Calculated properties

[GGA-PBEsol] orthorhombic Y3TaO7 (C222_1, #20), +1.12% [010]/[001] shear strain: average distance from each atom to its closest neighbor = 2.087 Å, shortest Y–neighbor distance in the first coordination shell = 2.195 Å, longest center-to-vertex distance in the Y coordination polyhedron = 2.428 Å
[GGA-PBEsol] tetragonal Ba2ZrPbO6 (P4/mmm, #123), +2.4% (001) biaxial strain, out-of-plane dimension fixed: average distance from each atom to its closest neighbor = 2.300 Å, shortest Pb–neighbor distance in the first coordination shell = 2.157 Å, longest center-to-vertex distance in the Pb coordination polyhedron = 2.167 Å
[GGA-PBE] TaMoS4, sheet, +1.5% biaxial strain in its plane: average distance from each atom to its closest neighbor = 2.448 Å, distance between the outermost atomic planes = 3.092 Å, shortest Mo–neighbor distance in the first coordination shell = 2.444 Å, longest center-to-vertex distance in the Mo coordination polyhedron = 2.445 Å
[r2SCAN meta-GGA] hexagonal CdSc2SnO6 (P-6m2, #187), at the lattice parameters of CdIn2SnO6: average distance from each atom to its closest neighbor = 2.065 Å, ⟨dNN⟩ (Sc site, 6-fold coordination) = 2.271 Å
[PBE+D3(BJ)] 3R-MoSSe (R3m), +3% uniaxial strain along [11-20], other dimensions held: average distance from each atom to its closest neighbor = 2.442 Å, shortest S–neighbor distance in the first coordination shell = 2.402 Å, longest center-to-vertex distance in the S coordination polyhedron = 2.422 Å
[GGA-PBE] hexagonal CdIn2HfO6 (P-6m2, #187), at the lattice parameters of MgIn2HfO6: average distance from each atom to its closest neighbor = 2.058 Å, ⟨dNN⟩ (Cd site, 5-fold coordination) = 2.136 Å
[GGA-PBEsol] SnO, sheet, -1.6% biaxial strain in its plane: average distance from each atom to its closest neighbor = 2.136 Å, distance between the outermost atomic planes = 2.705 Å, shortest Sn–neighbor distance in the first coordination shell = 2.136 Å
[rev-vdW-DF2] GeSb2Se4, free-standing 2D crystal, strained -1.5% along both in-plane axes: average distance from each atom to its closest neighbor = 2.771 Å, distance between the outermost atomic planes = 10.70 Å, shortest Sb–neighbor distance in the first coordination shell = 2.783 Å, longest center-to-vertex distance in the Sb coordination polyhedron = 2.989 Å
[GGA-PBEsol] GeSbCl (P3m1), on the lattice of SnSbCl: average distance from each atom to its closest neighbor = 2.890 Å, ⟨dNN⟩ (Ge site, 6-fold coordination) = 2.978 Å
[GGA-PBEsol] K2Mg3Ga3 (R3m), +3.38% shear strain between [11-20] and [1-100]: average distance from each atom to its closest neighbor = 3.031 Å, shortest Mg–neighbor distance in the first coordination shell = 3.027 Å, longest center-to-vertex distance in the Mg coordination polyhedron = 3.680 Å
[GGA-PBEsol] orthorhombic In2AlAs3 (Imm2, #44), at the lattice parameters of In2AlP3: average distance from each atom to its closest neighbor = 2.427 Å, ⟨dNN⟩ (As site, 4-fold coordination) = 2.486 Å
[GGA-PBEsol] cubic Zr3Sn (Fm-3m, #225), +4.5% [111] uniaxial strain, lateral dimensions fixed: average distance from each atom to its closest neighbor = 3.037 Å, shortest Sn–neighbor distance in the first coordination shell = 3.054 Å, longest center-to-vertex distance in the Sn coordination polyhedron = 3.130 Å
[r2SCAN meta-GGA] orthorhombic Ti2IrNiSi2 (Pmn2_1, #31), +3% (100) biaxial strain, out-of-plane dimension fixed: average distance from each atom to its closest neighbor = 2.479 Å, shortest Ir–neighbor distance in the first coordination shell = 2.380 Å, longest center-to-vertex distance in the Ir coordination polyhedron = 2.446 Å
[r2SCAN meta-GGA] monoclinic ordered Mg0.5Zn0.5O (C2/m, #12), at the lattice parameters of MgMnO2: average distance from each atom to its closest neighbor = 2.140 Å, ⟨dNN⟩ (Zn site, 6-fold coordination) = 2.179 Å
[GGA-PBEsol] tetragonal RbVO2 (P4/mmm, #123), at the lattice parameters of KVO2: average distance from each atom to its closest neighbor = 2.233 Å, ⟨dNN⟩ (Rb site, 6-fold coordination) = 2.316 Å
[GGA-PBEsol] cubic Ba2ZrMoO6 (Fm-3m, #225), -3.6% [111] uniaxial strain, lateral dimensions fixed: average distance from each atom to its closest neighbor = 2.157 Å, shortest Zr–neighbor distance in the first coordination shell = 2.078 Å, longest center-to-vertex distance in the Zr coordination polyhedron = 2.078 Å